DFT results

tetragonal Sr3Sn2O7 (space group #139)
functional: HSE06
calculated band gap: 3.90 eV

tetragonal LiTh2Si2 (space group #127)
functional: r2SCAN
volume: 23.4 Å³/atom

hexagonal LiPt3B (space group #189)
functional: PBEsol
calculated band gap: 0.00 eV

zinc-blende AlP (space group F-43m)
functional: HSE06+D3
formation energy: -0.68 eV/atom
experiment: formation enthalpy = -166.5 kJ/mol (single crystal, 298 K)